Task: estimate the transition-state theory on ωB97M-V//r2SCAN+rVV10 result for the etch step (*O)SiF3 + H2O(g) → *OH + SiF3(OH)(g) (H2O breaking the last Si-O back bond; once the site has reacted with 1 HF) on α-quartz SiO2(0001) with 9.7 Q2 silanols (OH groups) per nm² (1.44 nm^2 surface supercell) (remark: r2SCAN+rVV10 missed its lab check on barriers).
Answer: log10 of the gas-surface reaction rate per open site in s⁻¹ at 1 Torr and 25 °C, gas phase as the initial state -14.4, log10 of the gas-surface reaction rate per open site in s⁻¹ at 1 Torr and 250 °C, gas phase as the initial state -7.8, log10 of the gas-surface reaction rate per open site in s⁻¹ at 1 Torr and 600 °C, gas phase as the initial state -4.2, log10 of the rate constant (s⁻¹) from the adsorbed state at 25 °C -8.1, log10 of the rate constant (s⁻¹) from the adsorbed state at 250 °C 0.9 and log10 of the rate constant (s⁻¹) from the adsorbed state at 600 °C 5.8

Q: What does vdW-DF2 give for BF3(ads) on TiN(111) with oxygen termination (1 ML, next nitrogen sites) and an H:O ratio of 1:3 in the terminating layer, H being bound to O (1.08 intact molecules per nm²) (remark: not checked against measurements; an idealized termination)?
A: The binding energy to the surface (negative if bound) is -1.02 eV.

Q: What does CCSD(T)//ωB97X-D3(BJ) give for gaseous PdH2 (name: palladium dihydride) (remark: not checked against measurements)?
A: The vertical detachment energy of the anion is 2.74 eV.

Q: What does rev-vdW-DF2 give for Al/Ni-terminated NiAl(110) with adsorbed NH2 (remark: this method missed its lab check)?
A: The formation energy with NH3(g) and H2(g) as reference states is -0.45 eV.

Q: What does r2SCAN+rVV10 give for an S atom (bonded to H and C, and to Ir of the surface; donating an H bond to O) of intact adsorbed BuSH on 0.25 ML O(fcc)/Ir(111)-(2×2) (coverage = 0.98/nm2)?
A: The d_S-H is 1.35 angstrom, the d_S-C is 1.84 angstrom, the length of the S-Ir bond to the substrate is 2.33 angstrom, the H-to-acceptor separation in the H bond donated to oxygen is 2.22 angstrom and the height above the topmost non-hydrogen atom of the adsorbate-free surface is 1.2 angstrom.

Q: What does r2SCAN + Landauer transport give for the Al-terminated θ-CuAl2(110) / 7 atomic planes of Ta-terminated rock-salt TaN(111) / Al-terminated θ-CuAl2(110) junction (listed from the bottom up, matched at 3:7:3 surface cells, strained by up to 2.1%, each crystal's close-packed rows turned from the last one's by 17° then 17°) (remark: this method missed its lab check on sharp joins of pure metals; an idealized interface; may not be converged; a lower structure may exist)?
A: The AR is 3.45 fΩ m², the electron reflection coefficient R (mean) is 75.5 % and the G/A (Landauer) is 0.2189 ×10¹⁵ S/m².

Q: What does a collision-limit estimate on ωB97M(2)//PBE0-D3(BJ) give for the gas-phase reaction [Ga(OtBu)3]2 → 2 Ga(OtBu)3 (remark: not checked against measurements)?
A: The common logarithm of an upper bound on the high-pressure-limit rate constant in s⁻¹ at 200 °C is -0.8, the common logarithm of an upper bound on the high-pressure-limit rate constant in s⁻¹ at 300 °C is 2.9 and the common logarithm of an upper bound on the high-pressure-limit rate constant in s⁻¹ at 400 °C is 5.5.

Task: estimate the harmonic transition-state theory on r2SCAN+rVV10//rev-vdW-DF2 result for surface decomposition of CH3CH(CH3)OH* to CH3CH(CH3)O* + H* on the Si termination of TiSi2(111) in the C54 phase (remark: the same calculation in rev-vdW-DF2 missed its lab check on barriers).
Answer: 200 °C forward rate constant, log10(k/s⁻¹) 9.3, 300 °C forward rate constant, log10(k/s⁻¹) 9.8, 400 °C forward rate constant, log10(k/s⁻¹) 10.2, log₁₀(k_−1/s⁻¹), reverse step, per site with θ = 1 for each reacting adsorbate, T = 300 °C 1.5 and log10 of the reactive uptake coefficient per gas-surface collision at T = 300 °C -1.9

Q: What does ωB97M-V/SMD//B3LYP-D4 with no outer waters give for aqueous [Cu(OH)2(H2O)3] (square pyramidal, doublet)?
A: The HOMO energy is -9.711 eV, the LUMO level (possibly a diffuse orbital) is 0.035 eV, the solvation free energy (continuum model) is -161.6 kJ mol⁻¹ and the dipole moment is 4.19 D.

Q: What does PBE0-D3(BJ)//ωB97X-D3(BJ) give for the gas-phase ion-pair formation e⁻ + W(CO)4(SMe2) → W(CO)3(SMe2)⁻ + CO⁺ + e⁻ (remark: not checked against measurements)?
A: The thermochemical onset at 0 K is 14.74 eV.

Q: What does DD-PBE0 on HSE06 geometries give for a vacancy of O next to a vacancy of O in α-Al2O3 (R-3c) (charge +1, spin 1/2, about Ci symmetry, nucleus: O with 4 Al at 1.86 to 1.99 Å, 1.94 Å from the atom with the most spin, mean of 2 alike)?
A: The a_iso(¹⁷O) is -12.7 MHz, the ¹⁷O axial hyperfine parameter b with A∥ = a + 2b is -3.19 MHz, the ¹⁷O quadrupolar coupling constant CQ is 1.92 MHz and the spin density integrated over the atom's Voronoi cell is 0.025 electrons.

Task: estimate the harmonic transition-state theory on r2SCAN+rVV10//rev-vdW-DF2 result for the reaction Mo((CH3)3CN)2(N(CH3)2)2* → Mo(CH3C(CH2)(CH3)N)((CH3)3CN)(N(CH3)2)2* + H* on Mo(110) precovered with 1.1 (CH3)3CN per nm² (cell cross-section 1.75 nm^2) (remark: the same calculation in rev-vdW-DF2 missed its lab check on clean surfaces' barriers; an adsorbed state may be short-lived; may be too fast, as any rise to the separated fragments isn't counted).
Answer: 200 °C forward rate constant, log10(k/s⁻¹) 5.1, 300 °C forward rate constant, log10(k/s⁻¹) 6.5 and 400 °C forward rate constant, log10(k/s⁻¹) 7.4

Task: estimate the r2SCAN+rVV10 on r2SCAN geometries result for an extra Ru atom in amorphous MgSiO3 (charge +2, Fermi level at mid-gap, mean over cells' lowest sites) (remark: not checked against measurements; a learned potential made the glass; the glass settled further in some cells).
Answer: dissolution energy relative to bulk Ru 4.03 eV and E_sol (ref. free Ru atom) -2.64 eV

Q: What does CCSD(T)//PBE0-D3(BJ) give for the gas-phase reaction ZnH(OiPr) → ZnH(OH) + propene (remark: not checked against measurements)?
A: The reaction enthalpy at 298 K is 57.7 kJ mol⁻¹.

Task: estimate the LAK result for Nb3Si (I-4) (geometry optimized at the r²SCAN level).
Answer: ρ₀λ product along a (constant mean free path approximation) 30.5 ×10⁻¹⁶ Ω m², product of bulk resistivity and electron mean free path for current along c, with constant mean free path 52.7 ×10⁻¹⁶ Ω m² and ratio λ/⟨σ⟩ of mean free path to direction-averaged conductivity (constant λ) 35.5 ×10⁻¹⁶ Ω m²

Task: estimate the PBEsol result for B-doped polar orthorhombic Hf0.5Zr0.5O2 (Pca2₁) with B on 6.25% of cation sites and charge-compensating vacancies on 1.56% of O sites (cell and ions relaxed to zero stress, single Hf15Zr15B2O63 SQS cell, single-domain state, 1 along the long axis, 3 along P measured from the fluorite phase) (remark: not checked against measurements).
Answer: stiffness tensor element c11 327 GPa, stiffness tensor element c22 348 GPa, stiffness tensor element c33 361 GPa, stiffness tensor element c23 119 GPa, stiffness tensor element c13 111 GPa and stiffness tensor element c12 123 GPa